a single Nb adatom at a close-packed step of W(110) by transition-state theory on RPBE with r²SCAN+rVV10's prefactor (remark: the same calculation in r2SCAN+rVV10 missed its lab check on barriers) → rate per path of descending the step by a hop (25 °C) 6.8e-19 s⁻¹, rate per path of descending the step by a hop (100 °C) 9.8e-13 s⁻¹, rate per path of descending the step by a hop (250 °C) 1e-05 s⁻¹, rate per path of descending the step by a hop (400 °C) 0.079 s⁻¹